DFT results

A free-standing 0.72 nm thick (100) film of NiAl [Pm-3m] (5 atomic layers, both faces Al-terminated, 300 K, current along [010]) was studied in r²SCAN (remark: not checked against measurements; magnetic here, unlike the bulk, perhaps spuriously; another spin state competes), where its ratio of majority-spin to total ballistic conductance equals 61 %.